First-principles data

Compound & Case & Theory & Remark & Result \\
\hline
(101) face of α-cristobalite SiO$_{2}$ carrying 4.9 NH$_{2}$ per nm² & etch step (*O)3SiF + HCl(g) → (*O)2SiClF + *OH (HCl breaking the Si-O back bond), cell area 1.63 nm² & rev-vdW-DF2//r²SCAN+rVV10 & r2SCAN+rVV10 missed its lab check on barriers; a proton is already shared or passed in the adsorbed state; the surface is metastable, as it has a lower form & activation barrier (from the adsorbed state) 1.63 eV \\
hydrogen-passivated Ge(100)-2×1 surface with one hydrogen atom on each dimer atom & etch step (*Ge)2(*GeH)Ge• + CF4(g) → (*Ge)2(*GeH)GeF + CF3(g) (the dangling bond taking F from CF4), cell area 1.28 nm² & r²SCAN+rVV10 & this method missed its lab check on barriers; semilocal DFT tends to lower or remove radicals' barriers & activation barrier (from the adsorbed state) 1.54 eV; transition-state energy (relative to the separated reactants) 1.35 eV; reverse barrier (from the adsorbed products) 0.85 eV; overall barrier (largest rise from any state to a later one, desorption included) 1.54 eV \\